Simulation summary

At the DFT-PBEsol level, Nb diffusion along the Σ7 (21-30)[0001] symmetric tilt grain boundary in hcp Ru (remark: the same calculation in r2SCAN missed its lab check; may depend on the cell's width) shows a Nb interstitial(cy) migration barrier along [0001] of 2.37 eV and a Nb interstitial(cy) migration barrier along [45̄10] of 4.09 eV.